Task: estimate the HSE06-D3(BJ)//r2SCAN+rVV10 result for the reaction Hf* + Hdmae(g) → Hf(dmae)* + H* (on O) (dmae = 2-dimethylaminoethoxide) at a top Hf atom (originally bonded to 6 O) on clean m-HfO2(-111) (surface area of 1.31 nm² per cell) (remark: not checked against measurements).
Answer: ΔE_rxn for the ligand-uptake step -2.68 eV

Task: estimate the r2SCAN+rVV10 result for the reaction HfI3* + F* + SiI4(g) → HfI4* + SiFI3(g) at a top Hf atom (originally bonded to 6 F) on HfF4 in the amorphous phase (surface area of 1.39 nm² per cell) (remark: not checked against measurements; a state may be metastable; one site of one small amorphous model).
Answer: ΔE_rxn for the ligand-uptake step 0.59 eV

Task: estimate the ωB97M-V//r2SCAN+rVV10 result for the reaction Al(CH3)2* + F* + CH4(g) → Al(CH3)3* + HF(g) at a top Al atom (originally bonded to 3 F and 3 O) on fluorinated α-Al2O3(0001), with 10.2 F per nm² (in a rebuilt form of the surface, 1.37 nm² cell) (remark: not checked against measurements; a state may be metastable; the starting site has a lower form; the surface has many rebuilt forms, and lower ones may exist).
Answer: ΔE_rxn for the ligand-uptake step 2.19 eV

Task: estimate the HSE06-D3(BJ)//r2SCAN+rVV10 result for the reaction Hf(hfac)2* + F* + Hhfac(g) → Hf(hfac)3* + HF(g) at the added Hf atom (originally bonded to 6 F) on HfF4(100) with one added HfF4 unit (1.52 nm² cell) (remark: not checked against measurements; a state may be metastable; crowded by its periodic images).
Answer: ΔE_rxn for the ligand-uptake step 0.62 eV

Q: What does rev-vdW-DF2//r2SCAN+rVV10 give for the reaction Zn(PMe3)* + PMe3(g) → Zn(PMe3)2* at a top Zn atom (originally bonded to 4 Cl) on δ-ZnCl2(100) (1.82 nm² cell) (remark: not checked against measurements; a state may be metastable)?
A: The ΔE_rxn for the ligand-uptake step is -0.66 eV.

Task: estimate the HSE06-D3(BJ)//r2SCAN+rVV10 result for the reaction Zr* + F* + HCl(g) → ZrCl* + HF(g) at a top Zr atom (originally bonded to 6 F) on ZrF4 in the amorphous phase (surface area of 1.39 nm² per cell) (remark: not checked against measurements; one site of one small amorphous model).
Answer: ΔE_rxn for the ligand-uptake step 0.18 eV

Task: estimate the HSE06-D3(BJ)//r2SCAN+rVV10 result for the reaction Zn(N2H4)* + N2H4(g) → Zn(N2H4)2* at a top Zn atom (originally bonded to 4 F and 1 O) on fluorinated wz-ZnO(10-10), 11.9 F nm⁻² (surface area of 1.34 nm² per cell) (remark: not checked against measurements; a state may be metastable; the surface is metastable, as it has a lower form).
Answer: ΔE_rxn for the ligand-uptake step -1.48 eV

Q: What does rev-vdW-DF2//r2SCAN+rVV10 give for the reaction InCl3* + N2H4(g) → InCl3(N2H4)* at a top In atom (originally bonded to 5 O) on clean In2O3(111), bixbyite (D5_3) structure (surface area of 1.78 nm² per cell) (remark: not checked against measurements; a state may be metastable; the last uptake includes an O atom's return to its site)?
A: The ΔE_rxn for the ligand-uptake step is -1.28 eV.

Q: What does r2SCAN+rVV10 give for the reaction Mg(OCH3)* + CH3OH(g) → Mg(OCH3)2* + H* (on O) at a top Mg atom (originally bonded to 5 O) on clean MgO(100) surface (surface area of 1.41 nm² per cell) (remark: not checked against measurements; a state may be metastable)?
A: The ΔE_rxn for the ligand-uptake step is -1.55 eV.

Task: estimate the rev-vdW-DF2//r2SCAN+rVV10 result for the reaction GaCl3* + PMe3(g) → GaCl3(PMe3)* at a top Ga atom (originally bonded to 3 O) on bare β-Ga2O3(010) (1.37 nm² cell) (remark: not checked against measurements; a state may be metastable; the surface is metastable, as it has a lower form).
Answer: ΔE_rxn for the ligand-uptake step -1.02 eV

Q: What does r2SCAN+rVV10 give for the reaction Al(NMe2)2* + F* + HNMe2(g) → Al(NMe2)3* + HF(g) at a top Al atom (originally bonded to 5 F) on AlF3 in the amorphous phase (surface area of 1.39 nm² per cell) (remark: not checked against measurements; one site of one small amorphous model)?
A: The ΔE_rxn for the ligand-uptake step is 1.59 eV.

Q: What does RPBE//r2SCAN+rVV10 give for the reaction Sc* + F* + H(Me2amd)(g) → Sc(Me2amd)* + HF(g) (Me2amd = N,N'-dimethylacetamidinate) at a top Sc atom (originally bonded to 5 F) on ScF3(100) (5-fold-coordinated site) (surface area of 1.62 nm² per cell) (remark: not checked against measurements)?
A: The ΔE_rxn for the ligand-uptake step is 0.69 eV.

Q: What does r2SCAN+rVV10 give for the reaction Si* + F* + Hdmae(g) → Si(dmae)* + HF(g) (dmae = 2-dimethylaminoethoxide) at a top Si atom (originally bonded to 3 O and 1 F) on low-cristobalite SiO2(101) with 4.9 F per nm² (surface area of 1.63 nm² per cell) (remark: not checked against measurements)?
A: The ΔE_rxn for the ligand-uptake step is -0.04 eV.

Q: What does r2SCAN+rVV10 give for the reaction Sn(CH3)3* + F* + Al(CH3)3(g) → Sn(CH3)4* + AlF(CH3)2(g) at a top Sn atom (originally bonded to 6 F) on SnF4 (001) (surface area of 1.65 nm² per cell) (remark: not checked against measurements; a state is an ion pair, not a neutral adsorbed molecule; a state may be metastable)?
A: The ΔE_rxn for the ligand-uptake step is -0.76 eV.

Task: estimate the rev-vdW-DF2//r2SCAN+rVV10 result for the reaction LaI2* + F* + SiI4(g) → LaI3* + SiFI3(g) at a top La atom (originally bonded to 9 F) on LaF3 (0001) (surface area of 1.33 nm² per cell) (remark: not checked against measurements).
Answer: ΔE_rxn for the ligand-uptake step -0.48 eV

Task: estimate the ωB97M-V//r2SCAN+rVV10 result for the reaction Y(acac)* + F* + Hacac(g) → Y(acac)2* + HF(g) at a top Y atom (originally bonded to 3 O and 3 F) on fluorinated (111) surface of cubic bixbyite Y2O3, 3.1 F atoms/nm² (surface area of 1.94 nm² per cell) (remark: not checked against measurements; a state may be metastable).
Answer: ΔE_rxn for the ligand-uptake step 0.06 eV

Task: estimate the r2SCAN+rVV10 result for the reaction Ga* + F* + HCl(g) → GaCl* + HF(g) at a top Ga atom (originally bonded to 6 F) on GaF3(01-12) (6-fold coordinated site) (surface area of 2.01 nm² per cell) (remark: not checked against measurements).
Answer: ΔE_rxn for the ligand-uptake step -0.21 eV